Computed values

formula; space group; case; method; remark; result
diamond cubic silicon; #227; Ga at a substitutional site paired with S at a substitutional site, charge 0, spin 1/2, about C3v symmetry, nucleus: Si with 4 Si at 2.36 to 2.37 Å, 5.88 Å from the atom with the most spin, mean of 6 alike; r2SCAN on HSE06 geometries; "probably depends on the cell's size; the isotropic part lacks core polarization"; "²⁹Si isotropic hyperfine coupling constant -18.6 MHz; axial component b of the ²⁹Si hyperfine tensor (A∥ = a + 2b) -0.55 MHz"
hydroxylated monoclinic HfO2(-111), with 2.3 terminal OH and 2.3 bridging OH per nm², after adding 3.1 HF per nm²; -; one impact of a neutral 25 eV Ar atom, normal incidence, aim point 0.1 Å from the highest-lying Hf, line–atom distances 0.69 Å (F, 0.3 Å above top) and 0.10 Å (Hf, 1.6 Å below top), 0 K slab, at the peak of the force on the projectile; PBEsol on r2SCAN geometries; "not checked against measurements; one trajectory, not a mean"; PE vs. resting slab + distant projectile 7.15 eV
gas-phase dissociative electron attachment e⁻ + C2F5CH=CH2 → C2F5⁻ + C2H3; -; parent molecule: 3,3,4,4,4-pentafluoro-1-butene; CCSD(T)//ωB97X-D3(BJ); not checked against measurements; minimum energy thermochemically required for the reaction at 0 K 2.66 eV
near-interface Si vacancy in SiO2/Si0.75Ge0.25(110) with the Si0.75Ge0.25 strained to match Si; -; distance into Si0.75Ge0.25 from interface 2: 6.5 Å, first coordination shell of 2 Ge and 2 Si; HSE06 hybrid DFT; "one site in one model; this method missed its lab check"; "effective U for charge state +1 0.10 eV; effective U for charge state 0 0.86 eV"
pristine (001) facet of C54-type TiSi2; -; "C atom (bonded to 3 H and Si; one of 3 alike) of intact adsorbed SiMe3(NMe2), areal coverage of 0.64 per square nanometer"; r2SCAN ΔSCF on r2SCAN+rVV10 geometries; "not checked against measurements; the thin slab distorts; the surface is metastable, as it has a lower form; a bond of the surface opens; the hole is probably overscreened in this small cell; a charge-transfer final state, so the main line may lie higher"; core-level C 1s binding-energy shift (relative to C bonded to 3 H and Si in gaseous SiMe3(NMe2), after adding the adsorbate-free surface's work function) -0.33 eV
Mn/Ir(111) (single adatom, 1.5% biaxial tensile strain); -; -; r2SCAN+rVV10; -; "shortest interatomic distance to Ir at the equilibrium adsorption site (lowest in energy) 2.52 Å; elevation above the unadsorbed surface's outermost atom at the energetically lowest site 1.93 Å; Bader charge at the lowest-energy site 0.82 e; absolute Hirshfeld spin moment of the adatom at its most stable site 4.42 Bohr magnetons; hcp-site energy referenced to the fcc site -0.077 eV"
SiH3 on Mo(321) in the presence of preadsorbed acac (1.8 ligands/nm²); -; 1.67 nm² cell, acac: acetylacetonate; optB88-vdW//rev-vdW-DF2; "the same calculation in rev-vdW-DF2 missed its lab check on clean surfaces; the layer has a lower arrangement that the search missed; the clean surface's cell may differ in width"; ΔΔE_ads vs. clean surface (positive = weaker binding) -0.15 eV
monoclinic ZrO2; P21/c; C on O's site next to F on O's site, charge 0, spin 1/2, on the O site with 4 Zr at a mean 2.21 Å and the O site with 3 Zr at a mean 2.09 Å, about C1 symmetry, nucleus: Zr with 6 O at 2.07 to 2.33 Å and 1 C at 2.20 Å, 2.2 Å from the atom with the most spin; HSE06 hybrid DFT; "this charge is never the stable one; the isotropic part is numerically unsure by about 3 MHz; the isotropic part lacks core polarization"; a_iso(⁹¹Zr) -4.58 MHz